Compound & Method & Remark & Activation barrier from the adsorbed reactant [eV] \\
\hline
the reaction cyclo[CCCH(O)CCHCH]* → CCHCHCCCHO* on Mo(111) & optB88-vdW//rev-vdW-DF2 & the same calculation in rev-vdW-DF2 missed its lab check & 0.29 \\
dissociation of adsorbed cyclo[C(CHCH)CH(O)CHCHCHCH] into cyclo[C(CHC)CH(O)CHCHCHCH]* and H* on Ru(10-15) & r2SCAN+rVV10//rev-vdW-DF2 & the same calculation in rev-vdW-DF2 missed its lab check & 0.06 \\